First-principles data

Q: What does HSE06 give for the (10-10) surface of UCuGa (space group P63/mmc) (4.0 Å film) (remark: doubtful)?
A: The work function Φ is 4.47 eV.

Q: What does TM give for Ru<sub>3</sub>CoNi<sub>2</sub> (space group Cm)?
A: The N(E) within ~0.2 eV of E<sub>F</sub> is 1.051 states/eV per atom.

Q: What does LDA give for a neutral Cl-on-Br antisite (site 1 of 2) in SbBrCl3 (space group P1) (30-atom cell, from the pure elements) (remark: doubtful: it includes the strain energy of another functional's geometry)?
A: The formation energy E<sub>f</sub> is -0.10 eV.

Task: estimate the HSE06 result for a neutral S vacancy (site 5 of 5) in Zn7S5SeTe (space group R3m) (42-atom cell).
Answer: calculated largest energy gap near the Fermi level 1.072 eV and calculated HOMO-LUMO gap 1.072 eV